Simulation summary

With r²SCAN with semicore states, we obtain for an O atom (bonded to 2 In and 1 Ga at 1.85 to 2.07 Å) in amorphous multicomponent oxide with In, Ga and Zn cations in a mole ratio of 3:1:2 (pristine, quenched model 5) (remark: such values missed their lab check; a learned potential made the glass) a nuclear quadrupole coupling constant C_Q of ¹⁷O of 4.68 MHz. With DFT-LDA, we obtain for IL-type (ilmenite) NdInO$_3$ (at zero stress) (remark: not checked against measurements; the ilmenite-type cell's phonons weren't tested) an energy with the perovskite phase taken as zero of 447.8 meV per formula unit. With scalar-relativistic LDA, we obtain for the Y–I pair (neutral atoms, isolated) (lowest state found, head-on (180° c.m. scattering), c.m. energies) (remark: not checked against measurements) a closest-approach distance at 1000 eV of 0.702 Å and a closest-approach distance at 3000 eV of 0.4973 Å. Calculations on one Xe atom in BPSG with an atomic ratio B:P:Si = 3:2:14 (modeled as Si$_{28}$B$_6$P$_4$O$_{75}$) (static, min.-energy site, 1 cell, d(center–nearest atom) = 2.95 Å in pristine glass, min. contact d(Xe···O) = 3.18 Å) with r²SCAN+rVV10 (remark: the glass is a bond-switching model) yield a harmonic wavenumber ν̃ of the highest-frequency guest mode in a rigid glass matrix of 80 cm⁻¹, a 2nd highest harmonic vibrational wavenumber of the guest in the rigid glass of 50 cm⁻¹ and a harmonic vibrational frequency of the guest's 3rd highest mode with the glass atoms frozen of 30 cm⁻¹.